Compound & Symmetry & Case & Method & Remark & γ$_{surf}$ [J/m2] \\
\hline
zincblende ClCu & F$\bar{4}$3m & (110) surface, thickness t = 7.7 Å & DFT (PBE) & doubtful: the cells may differ in a second way, such as a distortion that only some of them made, so their differences needn't come from the stated change & -0.03 \\
In-Bi compound InBi & P4/nmm & (100) surface, thickness t = 9.8 Å & DFT (PBE) & doubtful: it includes the strain energy of another functional's geometry & 0.37 \\